First-principles data

adsorbate-free GaN(10-10), ordered monolayer of the carboxylic acid C3H6O2 (R-COOH → RCOO* + H*, R = ethyl, H* on a surface anion), 4.06 molecules per nm², 2 per cell; optB88-vdW on rev-vdW-DF2 geometries (remark: this kind of calculation missed its lab check; such changes were mostly too negative); work function change upon coating (vacuum level shift, no band bending): -0.93 eV